First-principles data

We ran RPBE on rescaled rev-vdW-DF2 geometries on Nb in place of one Ir atom 4.4 Å below the Al/Ir-terminated IrAl(110) surface (remark: the same calculation in rev-vdW-DF2 missed its lab check on pure metals) and found that its substitutional energy of Nb at the Ir site (μ_Nb and μ_Ir from the pure solids) is 2.59 eV.

We ran r2SCAN+rVV10 on rescaled rev-vdW-DF2 geometries on Zr substituting for one Cu atom at a depth of 1.2 Å in Cu(110) (remark: the same calculation in rev-vdW-DF2 missed its lab check on pure metals) and found that its substitutional energy of Zr at the Cu site (μ_Zr and μ_Cu from the pure solids) is 0.22 eV and its segregation energy ΔE$_{seg}$ referenced to a like site 3.7 Å beneath the surface (negative values favour this site) is -0.44 eV.

When Ni-terminated δ-Ni$_{2}$Si(100) with Rh substituted for one Ni atom 4.4 Å below the surface (axes chosen so that b < a < c) is calculated with r2SCAN+rVV10 on rescaled rev-vdW-DF2 geometries (remark: the same calculation in rev-vdW-DF2 missed its lab check on pure metals; the clean slab may be magnetic), the Rh-for-Ni substitutional energy E$_{subst}$ (reference states: pure solid Rh, pure ferromagnetic solid Ni) is -0.30 eV.

We ran DFT (r2SCAN) on B at an Ni site in a-Ni$_{50}$Zr$_{50}$ (site-averaged) (remark: not checked against measurements; a learned potential made the glass; only 2 sites gave a value) and found that its substitution energy relative to bulk B and bulk Ni is 0.01 eV.

When stepped Ru(10-15) with one Ru atom at a depth of 3.9 Å replaced by Mg is calculated with rev-vdW-DF2 (remark: this method missed its lab check on pure metals), the substitutional energy of Mg at the Ru site (μ_Mg and μ_Ru from the pure solids) is 0.48 eV.

We ran PBEsol on r2SCAN geometries on Sn at an Ni site in a-Ni$_{50}$Ta$_{50}$ (site-averaged) (remark: not checked against measurements; a learned potential made the glass; only 2 sites gave a value) and found that its substitution energy relative to bulk Sn and bulk Ni is 1.07 eV.

When Ga at an W site in a-W$_{2}$C (site-averaged) is calculated with DFT (r2SCAN) (remark: not checked against measurements; a learned potential made the glass), the substitution energy relative to bulk Ga and bulk W is 0.62 eV.

When Zr in place of one Co atom 4.1 Å below the Al/Co-terminated CoAl(110) surface is calculated with rev-vdW-DF2 (remark: this method missed its lab check on pure metals), the Zr-for-Co substitutional energy E$_{subst}$ (reference states: pure solid Zr, pure ferromagnetic solid Co) is 2.77 eV.

We ran BEEF-vdW on rescaled rev-vdW-DF2 geometries on Zr in place of one Ni atom 1.7 Å below the ferromagnetic Ni(100) surface (remark: the same calculation in rev-vdW-DF2 missed its lab check on pure metals) and found that its Zr-for-Ni substitutional energy E$_{subst}$ (reference states: pure solid Zr, pure ferromagnetic solid Ni) is -1.12 eV and its segregation energy ΔE$_{seg}$ referenced to a like site 5.2 Å beneath the surface (negative values favour this site) is -0.19 eV.

When Sn_Si in TiSi(210) (Si/Ti-terminated, site depth 5.0 Å) (setting with a > c > b) is calculated with r2SCAN+rVV10 on rescaled rev-vdW-DF2 geometries (remark: the same calculation in rev-vdW-DF2 missed its lab check on pure metals), the substitution energy E$_{sub}$ (Sn from solid α-Sn, Si to solid Si) is 1.99 eV.

We ran BEEF-vdW on rescaled rev-vdW-DF2 geometries on Ta substituting for one Al atom at a depth of 2.9 Å in Al-terminated NiAl(100) (remark: the same calculation in rev-vdW-DF2 missed its lab check on pure metals; the clean slab may be magnetic) and found that its substitutional energy of Ta at the Al site (μ_Ta and μ_Al from the pure solids) is 1.36 eV.

When TiN(100) with one N at 2.1 Å depth replaced by Al is calculated with BEEF-vdW on rescaled rev-vdW-DF2 geometries (remark: the same calculation in rev-vdW-DF2 missed its lab check on pure metals; metastable, as a structure with a displaced host atom lies over 1 eV lower), the Al-for-N substitution energy vs. solid Al (Al source) and NH$_{3}$(g) less 3/2 H$_{2}$ (N sink) is 7.23 eV.

When a single Ti-for-Ta substitution 3.7 Å deep in the N-terminated ε-TaN(10-11) slab is calculated with BEEF-vdW on rescaled rev-vdW-DF2 geometries (remark: the same calculation in rev-vdW-DF2 missed its lab check on pure metals), the substitutional energy of Ti at the Ta site (μ_Ti and μ_Ta from the pure solids) is -1.03 eV.

When Pt_Zr in ZrSi$_{2}$(021) (Si-terminated, site depth 4.3 Å) (axes c < a < b) is calculated with r2SCAN+rVV10 on rescaled rev-vdW-DF2 geometries (remark: the same calculation in rev-vdW-DF2 missed its lab check on pure metals), the substitutional energy of Pt at the Zr site (μ_Pt and μ_Zr from the pure solids) is 3.14 eV and the segregation energy ΔE$_{seg}$ referenced to a like site 4.6 Å beneath the surface (negative values favour this site) is 0.25 eV.

We ran BEEF-vdW on rescaled rev-vdW-DF2 geometries on a single Sc-for-Ru substitution 4.2 Å under the mixed Al–Ru termination of RuAl(110) (remark: the same calculation in rev-vdW-DF2 missed its lab check on pure metals) and found that its substitutional energy of Sc at the Ru site (μ_Sc and μ_Ru from the pure solids) is 0.32 eV.

We ran rev-vdW-DF2 on Pd substituting for one Si atom at a depth of 1.5 Å in Si-terminated CoSi$_{2}$(111) (palladium relaxes away from the ideal site) (remark: this method missed its lab check on pure metals; the thin clean slab is slightly more stable with its upper planes slid) and found that its substitutional energy of Pd at the Si site (μ_Pd and μ_Si from the pure solids) is 0.62 eV and its segregation energy ΔE$_{seg}$ referenced to a like site 6.1 Å beneath the surface (negative values favour this site) is -0.15 eV.